PBEsol (partly with r2SCAN force constants) + T-matrix and Boltzmann transport run on carbon (Fd3̄m), Bi_{C} center, neutral charge state, 1 unpaired electron, defect concentration 1 × 10²⁰ cm⁻³ (remark: the same calculation in r2SCAN missed its lab check; leaves out scattering by the defect's spin or reorientation; from a small supercell, whose images affect the defect strongly) finished: lattice thermal conductivity suppression (1 − κ_L/κ_L,0) at room temperature = 84 %, defect-induced thermal resistivity at room temperature = 2.2 m K/kW
HSE06 (partly with r2SCAN force constants) + T-matrix and Boltzmann transport run on c-boron monoarsenide, S_{As} center, neutral charge state, 1 unpaired electron, defect concentration 1 × 10²⁰ cm⁻³ (remark: the same calculation in r2SCAN missed its lab check; leaves out scattering by the defect's spin or reorientation; from a small supercell, whose images affect the defect strongly; the force constants are rough) finished: lattice thermal conductivity suppression (1 − κ_L/κ_L,0) at room temperature = 89 %, defect-induced thermal resistivity at room temperature = 5.1 m K/kW
r2SCAN + T-matrix and Boltzmann transport run on 4H-carborundum, K_{C} center, 4H phase, 1×10²⁰ defects/cm³ on C h sites, +1 charge state, spin moment 2 μ_B each, excluding scattering by free carriers, isotropic average (remark: this method missed its lab check on dopants that give free carriers; the defect's scattering is probably a little low; leaves out scattering by the defect's spin or reorientation) finished: lattice thermal conductivity suppression (1 − κ_L/κ_L,0) at room temperature = 60 %, defect-induced thermal resistivity at room temperature = 3.5 m K/kW
PBEsol (partly with r2SCAN force constants) + T-matrix and Boltzmann transport run on magnesium monoxide, Sb_{Mg} center, -1 charge state, 1 × 10²⁰ defects per cm³, excluding phonon scattering by free carriers (remark: the same calculation in r2SCAN missed its lab check on dopants that give free carriers; the defect's scattering is probably a little low; may not be converged in the phonon mesh) finished: lattice thermal conductivity suppression (1 − κ_L/κ_L,0) at room temperature = 55 %, defect-induced thermal resistivity at room temperature = 23 m K/kW
PBEsol (partly with r2SCAN force constants) + T-matrix and Boltzmann transport run on monoclinic HfO2 (P21/c), P on O's site, threefold O site, charge -1, P relaxed off the site, no free-carrier scattering, 1e20 defects/cm³, averaged over directions (remark: the same calculation in r2SCAN missed its lab check on dopants that give free carriers; the defect's scattering is probably a little low; the host's anharmonic force constants fit less well than usual) finished: lattice thermal conductivity suppression (1 − κ_L/κ_L,0) at room temperature = 23 %, defect-induced thermal resistivity at room temperature = 23 m K/kW
PBEsol (partly with r2SCAN force constants) + T-matrix and Boltzmann transport run on gallium(III) antimonide, Hᵢ center, -1 charge state, 1 × 10²⁰ defects per cm³, excluding phonon scattering by free carriers (remark: the same calculation in r2SCAN missed its lab check on dopants that give free carriers; the defect's scattering is probably a little low; from a small supercell, whose images affect the defect strongly; the host's gap nearly or wholly closes in this functional) finished: lattice thermal conductivity suppression (1 − κ_L/κ_L,0) at room temperature = 50 %, defect-induced thermal resistivity at room temperature = 34 m K/kW
HSE06 (partly with r2SCAN force constants) + T-matrix and Boltzmann transport run on zinc-blende AlAs (F-43m), interstitial P, charge -1, no free-carrier scattering, 1e20 defects/cm³ (remark: the same calculation in r2SCAN missed its lab check on dopants that give free carriers; the defect's scattering is probably a little low; from a small supercell, whose images affect the defect strongly) finished: lattice thermal conductivity suppression (1 − κ_L/κ_L,0) at room temperature = 71 %, defect-induced thermal resistivity at room temperature = 24 m K/kW
r2SCAN + T-matrix and Boltzmann transport run on c-boron monophosphide, Cr_{B} center, -1 charge state, 1 × 10²⁰ defects per cm³, excluding phonon scattering by free carriers (remark: this method missed its lab check on dopants that give free carriers) finished: lattice thermal conductivity suppression (1 − κ_L/κ_L,0) at room temperature = 64 %, defect-induced thermal resistivity at room temperature = 3.8 m K/kW
HSE06 (partly with r2SCAN force constants) + T-matrix and Boltzmann transport run on gallium mononitride, Pt_{Ga} center, charge state -1, 2 unpaired electrons, free-carrier scattering neglected, defect concentration 1 × 10²⁰ cm⁻³, directionally averaged (remark: the same calculation in r2SCAN missed its lab check on dopants that give free carriers; the defect's scattering is probably a little low; leaves out scattering by the defect's spin or reorientation) finished: lattice thermal conductivity suppression (1 − κ_L/κ_L,0) at room temperature = 74 %, defect-induced thermal resistivity at room temperature = 12 m K/kW
HSE06 (partly with r2SCAN force constants) + T-matrix and Boltzmann transport run on α-Ga2O3 (R-3c), Ni on Ga's site, charge -1, 2 unpaired electrons, no free-carrier scattering, 1e20 defects/cm³, averaged over directions (remark: the same calculation in r2SCAN missed its lab check on dopants that give free carriers; the defect's scattering is probably a little low; leaves out scattering by the defect's spin or reorientation) finished: lattice thermal conductivity suppression (1 − κ_L/κ_L,0) at room temperature = 1.5 %, defect-induced thermal resistivity at room temperature = 1.1 m K/kW
HSE06 (partly with r2SCAN force constants) + T-matrix and Boltzmann transport run on bixbyite indium sesquioxide, Mo_{In} center, In site with C2 point symmetry, q = +2, N_unpaired = 1, no scattering by free carriers, 1×10²⁰ defects per cm³ (remark: the same calculation in r2SCAN missed its lab check on dopants that give free carriers; the defect's scattering is probably a little low; leaves out scattering by the defect's spin or reorientation) finished: lattice thermal conductivity suppression (1 − κ_L/κ_L,0) at room temperature = 11 %, defect-induced thermal resistivity at room temperature = 9.6 m K/kW
r2SCAN + T-matrix and Boltzmann transport run on α-aluminium oxide (R3̄c), Coᵢ center, charge state +1, 2 unpaired electrons, free-carrier scattering neglected, defect concentration 1 × 10²⁰ cm⁻³, directionally averaged (remark: this method missed its lab check on dopants that give free carriers; the defect's scattering is probably a little low; leaves out scattering by the defect's spin or reorientation) finished: lattice thermal conductivity suppression (1 − κ_L/κ_L,0) at room temperature = 24 %, defect-induced thermal resistivity at room temperature = 8.0 m K/kW